With GGA-PBEsol, we obtain for AuPd₂RhSc₄ (R3̄m, #166) a bulk modulus K of 127 GPa. With HSE06, we obtain for Pd₄Sb₄Sr₃ (Pmmm, #47) a density of electronic states g(E) within roughly 0.4 eV on either side of the Fermi level of 0.242 states/eV per atom. Calculations on Al₂C₃Nb₂ (C2/m, #12) with HSE06 yield a mean atomic volume of 11.6 A^3/atom. With r²SCAN, we obtain for Al₃As₇Ga₄ (Imm2, #44) a lattice parameter along the a axis of 4.012 angstrom, a lattice parameter b of 4.012 angstrom and a length of lattice vector c of 39.67 angstrom.